DFT results

r2SCAN+rVV10 predicts that Na<sub>4</sub>Ce<sub>3</sub>PaSe<sub>8</sub> (No. 166) has a computed fundamental gap including spin–orbit effects of 0.00 eV.

r2SCAN meta-GGA gives Y2Ni3Si (R-3m) a d<sub>NN</sub>(Ni–Si) of 2.49 angstrom and a d<sub>NN</sub>(Y–Ni) of 2.92 angstrom.

r2SCAN meta-GGA gives neptunium-237 Mössbauer spectra of Ba<sub>2</sub>AcNpO<sub>6</sub> (No. 14) a Np IS vs. NpAl<sub>2</sub> of -38 mm/s.

r2SCAN meta-GGA predicts that matlockite-type SrBrF has an energy separation between the two highest valence bands of 0.00 eV.

r2SCAN meta-GGA gives LaNi<sub>2</sub>Rh<sub>3</sub> (No. 191) (remark: metallic, and in good metals electrons carry most of the heat) a Pugh's ductility index (B/G) of 2.39, a compressional wave velocity of 5.30 km/s, a transverse wave speed c<sub>T</sub> of 2.75 km/s, an average acoustic velocity of 3.07 km/s, a Debye temperature θ<sub>D</sub> of 363 K and an amorphous limit of the lattice thermal conductivity of 0.95 W m⁻¹ K⁻¹.

r2SCAN meta-GGA predicts that BaCu<sub>5</sub>GaP<sub>2</sub> (No. 123) has a barium 5d density of states at the Fermi energy per eV per barium atom of 0.27, a copper 3d density of states at the Fermi energy per eV per copper atom of 0.10, a gallium 4s density of states at the Fermi energy per eV per gallium atom of 0.059, a gallium 4p density of states at the Fermi energy per eV per gallium atom of 0.59 and a phosphorus 3p density of states at the Fermi energy per eV per phosphorus atom of 0.27.

r2SCAN meta-GGA predicts that SrPd<sub>2</sub>P<sub>2</sub> (No. 123) has an interband part of Im ε(ω) at a photon energy of 0.5 eV of 39, an interband part of Im ε(ω) at a photon energy of 0.75 eV of 50, an interband part of Im ε(ω) at a photon energy of 1 eV of 19, an interband part of Im ε(ω) at a photon energy of 1.25 eV of 12, an interband part of Im ε(ω) at a photon energy of 1.5 eV of 11 and an interband part of Im ε(ω) at a photon energy of 2 eV of 10.

r2SCAN meta-GGA gives Rh<sub>4</sub>AuAl<sub>5</sub> (No. 123) an occupation n_4d per Rh atom of 8.5, a normalized first moment of the occupied Rh 4d projected density of states about E<sub>F</sub> of -3.50 eV, an occupation n_5d per Au atom of 9.6, a normalized first moment of the occupied Au 5d projected density of states about E<sub>F</sub> of -5.98 eV, an occupation n_3p per Al atom of 2.1 and a normalized first moment of the occupied Al 3p projected density of states about E<sub>F</sub> of -4.87 eV.

HSE06 hybrid DFT gives Ca<sub>3</sub>PbSe<sub>4</sub> (No. 65) a computed energy band gap of 2.94 eV.

r2SCAN+U+rVV10 gives TlMnTiCl<sub>6</sub> (No. 9) an effective density of states in the valence band at room temperature of 5.3e+20 per cm³, a valence-band separation E<sub>v1</sub> − E<sub>v2</sub> within the VBM spin channel of 0.00 eV and an energy separation between the spin-up and spin-down valence-band maxima of 0.96 eV.

r2SCAN+rVV10 gives Cs<sub>3</sub>AcNp<sub>2</sub>Te<sub>6</sub> (No. 12) an electron density-of-states effective mass of 0.76 mₑ, a conduction band effective density of states N<sub>c</sub> at room temperature of 1.6e+19 per cm³, a separation between the lowest conduction band and the next one of the same spin of 0.16 eV, an E<sub>CBM</sub>(opposite spin) − E<sub>CBM</sub> of 0.26 eV, a hole effective mass m<sub>p</sub>* of 0.93 mₑ and a density-of-states mass m<sub>d</sub>* for holes of 0.71 mₑ.

r2SCAN meta-GGA gives CaPdAl<sub>2</sub> (No. 62) a heat of formation of -0.69 eV per atom.